Computed values

## TiNiGe2 (space group Pmn21, #31)
MACE-MPA-0 (machine-learned potential) results
remark: without LO-TO splitting
highest optical phonon frequency at Γ: 246 cm-1

## YSc2AlN4 (space group Cm)
PET-OMAD-S (machine-learned potential) results
remark: without LO-TO splitting
highest optical phonon frequency at Γ: 652 cm-1